LAK on r²SCAN geometries predicts that a Ga atom (bonded to 4 O; 3.54 Å from the defect) at an O vacancy holding one H (charge +1; as H on metal; the missing O was bonded to 3 In and 1 Zn; nearest metals Zn at 1.9 Å, In at 2.0 Å, In at 2.4 Å, In at 2.4 Å and Ga at 3.5 Å) in InGaZnO₄ in the amorphous phase (remark: such values missed their lab check; a learned potential made the glass) has a NQCC C_Q for Ga-71 of -13.4 MHz.